When a surface Ru atom (bonded to 6 Al and 4 Ru, and to C of the adsorbate; level with the adsorbate-free surface's top heavy atom) beside reacted hexafluorobutadiene (split into 3 × F (on Al and Ru) and C4F3 (on Al and Ru)) on clean RuAl(110) surface (areal coverage of 1.00 per square nanometer) is calculated with r2SCAN on r2SCAN+rVV10 geometries (remark: other products may be lower), the ground-state partial charge on Ru from Bader analysis is -1.28 e and the Ru Bader charge (core-hole state, incl. hole charge) is -1.28 e.

When the Ta$_{\mathrm{i}}$ defect in sapphire (alumina) is calculated with HSE06 (remark: a lower state may be missing; spin-orbit coupling matters here, and is left out; less sure for a partly filled d or f shell; the host's gap may be too narrow; this method missed its lab check), the (+3/+1) level relative to the valence band maximum is 5.25 eV, the (+3/+1) level's depth below the conduction band minimum is 2.86 eV, the (+1/0) level relative to the valence band maximum is 7.02 eV, the (+1/0) level's depth below the conduction band minimum is 1.09 eV, the (0/-2) level relative to the valence band maximum is 7.13 eV and the (0/-2) level's depth below the conduction band minimum is 0.98 eV.

We ran harmonic transition-state theory on RPBE//rev-vdW-DF2 on the surface reaction H$_2$_ads → 2 H_ads at the Si/Ti-terminated (0001) surface of Ti$_5$Si$_3$ (remark: its magnetic state may differ from rev-vdW-DF2's; the program warned about an electronic state; the saddle is mainly another motion than the bond's breaking) and found that its log10 of the reverse rate constant in s⁻¹ at 300 °C, per site at unit coverages is -6.5 and its common logarithm of the reaction probability per molecule striking the surface from the gas at 300 °C is -1.7.

When Mg/Sn co-doped rocksalt AlN with 12.5% Mg and 12.5% Sn on the cation sites (cell and ions relaxed to zero stress, single Al$_{36}$Mg$_6$Sn$_6$N$_{48}$ SQS cell) is calculated with HSE06 on r2SCAN+rVV10 geometries (remark: this method missed its lab check), the theoretical band gap (counting any defect levels) is 4.39 eV.

When t-HfO$_2$ (space group P42/nmc) with 25% Zr placed in adjacent cation planes in turn, the planes perpendicular to c of the polar phase (Hf$_{24}$Zr$_8$O$_{64}$ periodic cell, no epitaxial constraint, relaxed lattice) is calculated with r2SCAN+rVV10 (remark: not checked against measurements), the bulk modulus (Voigt–Reuss–Hill average) is 206 GPa and the modulus of rigidity (Hill average) is 75 GPa.

We ran rev-vdW-DF2 on the band of the symmetric Si-H stretch of SiH2 bonded to two Si (one mode per cell) at the reacting site after the step Si2H6(g) → Si2H5* + H* (at the two atoms of one dimer (bare Si and bare Si)) on clean Si0.25Ge0.75(001)-2×1 (2.5 nm² cell) (remark: the product may have lower forms) and found that its average length of the stretching bonds is 1.501 Å.

When an isolated Ge⁰–Sn⁰ atom pair (energy: CM frame, scattering: classical, potential: repulsive part, state: lowest found) is calculated with scalar-relativistic PBE0 (remark: not checked against measurements), the transport cross-section σ$_{tr}$ at E = 100 eV is 4.50 Å², the transport cross-section σ$_{tr}$ at E = 300 eV is 2.91 Å², the transport cross-section σ$_{tr}$ at E = 1000 eV is 1.64 Å² and the transport cross-section σ$_{tr}$ at E = 3000 eV is 0.856 Å².

We ran LDA on substoichiometric polar Pca2_1 Hf$_{0.5}$Zr$_{0.5}$O$_2$ with uncompensated oxygen vacancies occupying 3.12% of the O sublattice (Hf$_{16}$Zr$_{16}$O$_{62}$ SQS (one configuration), (111) film, in-plane strain -2% biaxial, single domain, long axis labelled 1, polarization axis labelled 3 with its sense taken from the fluorite parent) (remark: not checked against measurements) and found that its elastic stiffness C$_{44}$ is 94 GPa, its elastic stiffness C$_{55}$ is 107 GPa and its elastic stiffness C$_{66}$ is 146 GPa.

When the Ni$_{\mathrm{i}}$ defect in hexagonal gallium nitride (charge +1, spin 1/2, about Cs symmetry, nucleus: Ni with 3 N at 1.92 to 1.98 Å and 6 Ga at 2.31 to 2.46 Å, part of the defect and with the most spin) is calculated with HSE06 (remark: transition-metal guests' couplings missed their lab check; the orbital term is left out, and may be large), the axial nickel-61 hyperfine coupling constant b (convention A∥ = a + 2b) is 81.8 MHz.

We ran harmonic transition-state theory on optB88-vdW//rev-vdW-DF2 on the reaction cyclo[C(CHCH)CCCHCH]* → cyclo[C(CH)CCCHCH]* + CH* on Si-terminated NiSi2(111) (remark: the same calculation in rev-vdW-DF2 missed its lab check on barriers; the surface itself rearranges) and found that its log10(k$_f$/s⁻¹) at 200 °C is -6.4, its log10(k$_f$/s⁻¹) at 300 °C is -3.2, its log10(k$_f$/s⁻¹) at 400 °C is -0.9 and its log10 of the reverse rate constant in s⁻¹ at 300 °C, per site at unit coverages is 9.2.

When the As$_{\mathrm{Sb}}$ defect in rhombohedral antimony telluride is calculated with r2SCAN+rVV10, the Bader charge on As for defect charge state q = 0 is 0.22 e.

We ran HISS + transition-state theory with r2SCAN prefactors on H interstitial in amorphous Ga$_2$O$_3$ (180-atom supercell, sample 8) (remark: a learned potential made the glass; the activation energy is too high, to judge by measurements; the highest saddle's energy is only estimated) and found that its log10 of the defect diffusion coefficient in cm²/s for charge state +1 at 100 °C is -19.4, its log10 of the defect diffusion coefficient in cm²/s for charge state +1 at 200 °C is -15.8, its log10 of the defect diffusion coefficient in cm²/s for charge state +1 at 300 °C is -13.4 and its log10 of the defect diffusion coefficient in cm²/s for charge state +1 at 400 °C is -11.6.

When the reaction 3 Al(N(CH3)2)3(g) + Sc(N(CH3)2)3(g) → Al3Sc(s) + 12 CH3NCH2(g) + 6 H2(g) is calculated with ωB97M(2) with measured sublimation enthalpies and rev-vdW-DF2's formation energy of the solid (remark: the same calculation in ωB97M-V missed its lab check), the Δ$_r$H(298 K) is 14.78 eV.

We ran RPBE//rev-vdW-DF2 on CH$_3$Br* dissociation to CH$_3$* + Br* at the (111) surface of molybdenum (remark: not checked against measurements) and found that its reaction energy for separately adsorbed reactants and products is -2.24 eV.

We ran PBEsol + Boltzmann transport with a constant relaxation time on Pd$_{13}$Tl$_9$ (P$\bar{3}$m1, #164) (r²SCAN geometry) (remark: the same calculation in r2SCAN missed its lab check on Hall coefficients for a constant mean free path; a component's sign depends on the scattering that is assumed) and found that its 295 K ordinary Hall coeff. (low field, B along a, − for electrons, + for holes) is -4.08 ×10⁻¹⁰ m³/C, its low-field ordinary R$_H$ (295 K, H ∥ c) is -2.09 ×10⁻¹⁰ m³/C and its directionally averaged low-field Hall coefficient R$_0$ at T = 295 K is -3.42 ×10⁻¹⁰ m³/C.

When a Si dangling bond (backed by two N and one O) near the interface of Si2N2O on Si(001) (3.4 Å into the amorphous Si2N2O from interface 2, total charge 0, reaction: Si• + H2 → Si-H + H) is calculated with r2SCAN + transition-state theory with a kT/h prefactor (remark: one path at one site in one model; the released atom ends up bonded, not free; not checked against measurements), the log10 of the ZPE-corrected forward rate constant in s⁻¹ at 125 °C is 4.5 and the log10 of the ZPE-corrected forward rate constant in s⁻¹ at 400 °C is 8.2.